At the r2SCAN level, cubic francium manganese hydride Fr₃MnH₆ (Fm3̄m) shows a Mn magnetic moment of 3.00 μB. At the r2SCAN level, Ni4Ir2Pt3 (C2/m) shows an Ir magnetic moment of 0.53 μB. At the r2SCAN+rVV10 level, LaAmCl6 (P-6) shows an Am magnetic moment of 5.83 μB. At the r2SCAN level, Y4Co2In5 (P2/m) shows a Co magnetic moment of 1.44 μB. According to r2SCAN+U+rVV10, orthorhombic sodium vanadium bromide Na₂VBr₄ (Cmmm) has a V magnetic moment of 2.62 μB. At the r2SCAN level, triclinic YbMoO₄Cl (P1̄) shows an Yb magnetic moment of 0.92 μB and a Cl magnetic moment of 0.04 μB. According to r2SCAN, hexagonal La-Cu-Ga compound LaCu₂Ga (P6₃/mmc) has a La magnetic moment of 0.06 μB. According to r2SCAN, orthorhombic lanthanum yttrium gallium silicide LaYGaSi (Amm2) has a La magnetic moment of 0.10 μB and an Y magnetic moment of 0.12 μB. At the r2SCAN+U level, monoclinic potassium magnesium molybdenum fluoride KMg₂MoF₈ (C2/m) shows a Mo magnetic moment of 1.75 μB. According to r2SCAN+rVV10, triclinic thallium osmium bromide Tl₅Os₂Br₁₂ (P1̄) has an Os magnetic moment of 0.11 μB. At the r2SCAN level, NaMnHfS4 (Cm) shows a Mn magnetic moment of 3.76 μB and a Hf magnetic moment of 0.04 μB. According to r2SCAN, tetragonal Mg-Cr-Au compound MgCrAu₁₄ (P4/mmm) has a Cr magnetic moment of 3.84 μB. At the r2SCAN+U level, monoclinic Sr₂Ca₂MnFe₃O₁₂ (Pm) shows a Mn magnetic moment of 2.78 μB. According to r2SCAN+U, trigonal barium scandium neptunium oxide Ba₃Sc₂NpO₉ (P3̄m1) has a Np magnetic moment of 1.04 μB. According to r2SCAN, hexagonal titanium copper zinc carbide Ti₄CuZnC₂ (P6̄m2) has a Cu magnetic moment of 0.04 μB. At the r2SCAN level, Ta4MnFe3 (P4/mmm) shows a Mn magnetic moment of -0.10 μB. According to r2SCAN+U, monoclinic iron iridium oxide FeIrO₄ (P2/c) has a Fe magnetic moment of 3.87 μB and an Ir magnetic moment of -0.59 μB. At the r2SCAN+U level, monoclinic KPuO(PO₄) (C2/c) shows a Pu magnetic moment of 3.46 μB. At the r2SCAN level, CrNiPt2 (P4/mmm) shows a Cr magnetic moment of 2.97 μB, a Ni magnetic moment of 0.74 μB and a Pt magnetic moment of 0.08 μB. At the r2SCAN+rVV10 level, rhombohedral sodium lithium neptunium iodide NaLi₂NpI₆ (R3) shows a Np magnetic moment of 3.84 μB. At the r2SCAN+U level, cubic silver manganese oxide AgMn₇O₁₂ (Im3̄) shows an O magnetic moment of -0.05 μB. According to r2SCAN, CoSi64 (R-3m) has a Co magnetic moment of 1.06 μB. At the r2SCAN level, tetragonal Zr-Ru-Bi compound Zr₄RuBi₂ (I4/mcm) shows a Zr magnetic moment of 0.12 μB and a Ru magnetic moment of 0.09 μB. At the r2SCAN+rVV10 level, monoclinic C₈H₁₆MnN₆O₈ (P2₁/c) shows a Mn magnetic moment of 4.23 μB. At the r2SCAN level, trigonal europium magnesium iron hydride EuMg₂FeH₈ (P3̄m1) shows a Eu magnetic moment of 6.73 μB and a Fe magnetic moment of 0.03 μB. At the r2SCAN+rVV10 level, Rb2Ag2VTe4 (C222) shows a V magnetic moment of 1.39 μB and a Te magnetic moment of -0.06 μB. At the r2SCAN level, NaCd2PuO6 (R3) shows a Pu magnetic moment of 1.20 μB. According to r2SCAN, trigonal Ni-Rh-Ir compound Ni₂RhIr₂ (P3̄m1) has a Ni magnetic moment of 0.82 μB, a Rh magnetic moment of -0.21 μB and an Ir magnetic moment of 0.13 μB. According to r2SCAN, tetragonal Co-Rh-Pt compound CoRh₂Pt (P4/mmm) has a Co magnetic moment of 2.28 μB, a Rh magnetic moment of 0.57 μB and a Pt magnetic moment of 0.20 μB. At the r2SCAN+rVV10 level, tetragonal Sr-Ca-Bi compound SrCaBi (P4/nmm) shows a Sr magnetic moment of 0.12 μB and a Ca magnetic moment of 0.23 μB. According to r2SCAN, cubic tin vanadium selenide SnV₄Se₈ (F4̄3m) has a V magnetic moment of 1.85 μB. At the r2SCAN level, monoclinic Sr-In-Sn compound Sr₈InSn₂ (C2/m) shows an In magnetic moment of -0.20 μB.